First-principles data

When ZrWMo2S8 (P3m1) is calculated with HISS, the electronic DOS in a window of about ±0.4 eV centered on the Fermi energy is 0.086 states/eV per atom.